First-principles data

When a sheet of SrHfTe6 (space group Amm2) (2 layers) is calculated with LDA+SOC (remark: doubtful), the work function is 4.6 eV.

When a (110)-oriented surface of Ag (space group #225) (8.6 Å thin film) is calculated with PBEsol, the work function is 4.3 eV. In the lab, it shows a work function of 4.52 eV (single crystal, (110) face, photoelectric).

When a (10-10)-oriented surface of Hf1 N3 Zr2 (space group #164) (11.2 Å thin film) is calculated with LDA, the work function is 4.0 eV.

When a (101)-oriented surface of B2 C2 Y1 (space group #127) (10.2 Å thin film) is calculated with PBEsol, the work function is 3.5 eV.